Computed values

Crystal & Symmetry & Method & Remark & Computed band gap [eV] \\
\hline
Ba3Cu2 & P-3m1 & r2SCAN & - & 0.00 \\
Nd4BI3Cl2 & C2/m & HSE06 & 4f levels left out & 0.00 \\
thallium silver neptunium sulfide (Tl$_{3}$AgNp$_{2}$S$_{6}$) & C2/m & HSE06 & - & 1.76 \\
Mo5N6 & P63/mcm & HSE06 & - & 0.00 \\